Compound; System; Theory; Remark; Isotropic W-183 hyperfine coupling of the atom with the most spin (charge state +1) [MHz]
W on Ga's site with added H near the interface of amorphous SiO2 on amorphous InGaZnO4; 0.3 Å into the amorphous InGaZnO4 from interface 1; hybrid DFT (HSE06); "one site in one model; the passivant doesn't stay bonded at the defect; this method missed its lab check"; -64.4